DFT results

## CsDyZnSe3 [Cmcm]
r2SCAN+rVV10 results
distance to the next valence band: 0.06 eV

## triclinic C11H11CdNO5 [P-1, triclinic]
r2SCAN+rVV10 shifted to the HSE06 gap results
onset of direct absorption at 1 per μm: 4.57 eV
computed onset above band gap: 0.13 eV
onset of direct absorption at 10 per μm: 4.74 eV
direct absorption at 589 nm: 0.00 per μm
efficiency of an ideal solar cell 0.5 μm thick by direct absorption: 0.0 %

## monoclinic Ag3PdF6 [P2_1/c, monoclinic]
r2SCAN results
formation energy: -1.32 eV per atom

## triclinic BiMgO(AsO4) [P-1, triclinic]
HSE06 results
computed least direct gap: 5.00 eV
computed band gap with spin-orbit coupling: 4.56 eV
computed least direct gap with spin-orbit coupling: 4.69 eV

## NiSbTe3 [C2/m]
r2SCAN+rVV10 results
states at the Fermi level: 0.51 per eV per atom

## monoclinic Rb3Pb2NpTe6 [C2/m, monoclinic]
r2SCAN+rVV10 results
formation energy: -0.94 eV per atom

## monoclinic PbCdI4 [C2/m, monoclinic]
r2SCAN+rVV10 results
mean electron effective mass: 0.46 electron masses

## RhAuBi4 [C2/c]
r2SCAN+rVV10 results
wavelength (dip in reflectance): 500 nm
reflectance (dip in reflectance): 55 %

## Hf6InSb2 [P-62m]
r2SCAN results
plasma frequency: 2.26 eV
rms Fermi velocity: 3.90 ×10⁵ m/s
resistivity times mean free path: 39.1 ×10⁻¹⁶ Ω m²
lowest plasma frequency: 1.49 eV
highest plasma frequency: 3.31 eV
resistivity times mean free path along best axis: 18.6 ×10⁻¹⁶ Ω m²

## rhombohedral lanthanum sesquitelluride [R-3c, rhombohedral]
r2SCAN+rVV10 results
energy above hull: 130 meV/atom
cohesive energy: 4.95 eV/atom
density: 5.35 g/cm³
formation energy with spin-orbit coupling: -1.749 eV/atom
lab value: La2Te3 (I-43d): cohesive energy = 4.76 eV per atom (heats of formation), formation enthalpy = -724 kJ/mol (298 K); La2Te3 (Th3P4-defect structure, I-43d): density = 6.6 g/cm³

## tetragonal NiRh9Ir2 [P4/mmm, tetragonal]
r2SCAN results
shear modulus: 161 GPa
Young's modulus: 407 GPa
Poisson ratio: 0.26
density: 13.9 g/cm³
hydrostatic bulk modulus: 287 GPa
universal anisotropy index: 0.26

## alpha-LiUO2(AsO4)
r2SCAN results
computed least direct gap: 2.68 eV
computed band gap with spin-orbit coupling: 2.39 eV